Cd3SSeTe (P3m1), +3% biaxial strain in the (0001) plane
functional: PBEsol0
calculated minimum direct energy gap: 1.270 eV

Ga₄ZnCdO₈ (C2/m), +1% biaxial strain in the (001) plane
functional: PBE+D3(BJ)
effective mass of electrons: 0.18 m_0

lanthanum tantalate (I4̄m2), on the lattice of YTaO4
functional: DFT-PBEsol
calculated minimum direct energy gap: 2.827 eV

InGa3Se4 (P3m1)
functional: HSE06@PBE
calculated E_gap: 1.2 eV

FeCrI₄ (Cm)
functional: rev-vdW-DF2
mean density of states in a window of roughly ±0.2 eV centred on EF: 1.011 states/eV per atom
spin polarization near EF: -13.75 %
largest atomic spin magnetic moment: 3.615 μB

NbVSe₄ (P6̄m2)
functional: DFT (LDA)
remark: doubtful: it includes the strain energy of another functional's geometry
E_form: -0.8 eV/atom

V6CuNi (Pm-3)
functional: DFT-PBE
remark: without LO-TO splitting
highest-frequency Γ mode without LO–TO splitting: 320 cm⁻¹

tin triphosphide (R3̄m), at 4 GPa
functional: DFT-PBE
lowest zone-center optical phonon frequency (negative if imaginary): 66.03 cm⁻¹